* unsupported (100) nanosheet comprising 6 cationic layers of orthorhombic Pca21-HfO$_2$, polar axis c, 1×2 cell, bare, doped with 1 Ti for Hf per 51 Å² cell, dopants in the outermost cation layer: PBEsol on r²SCAN+rVV10 geometries (remark: not checked against measurements) energy to dissolve rutile TiO$_2$ in the host and precipitate monoclinic HfO$_2$ -0.805 eV per Ti, Δ(E$_{vac}$,near − E$_{vac}$,far) on doping (faces near to and far from the dopants) 0.74 eV
* a free-standing (100) film of 6 cation layers cut from polar orthorhombic (Pca21) Hf0.5Zr0.5O2, polar axis c, Hf and Zr in alternate planes, 1×2 cell, bare, doped with 1 Ti for Hf per 51 Å² cell, dopants in the second cation layer at the face with the lower vacuum level before doping: r²SCAN on r²SCAN+rVV10 geometries (remark: not checked against measurements) energy to dissolve rutile TiO$_2$ in the host and precipitate monoclinic HfO$_2$ -0.036 eV per Ti, doping-induced change in the vacuum-level step (face with the higher undoped vacuum level minus face with the lower) -0.04 eV
* freestanding ZrO$_2$ membrane with (101) faces and 6 cation layers, derived from the tetragonal P42/nmc polymorph, indexed on a 3.6 × 3.6 × 5.2 Å cell, bare, doped with 1 Ti for Zr per 45 Å² cell, dopants in the outermost cation layer: one-shot HSE06 on r²SCAN+rVV10 orbitals and geometries (remark: not checked against measurements) energy to dissolve rutile TiO$_2$ in the host and precipitate monoclinic ZrO$_2$ 0.169 eV per Ti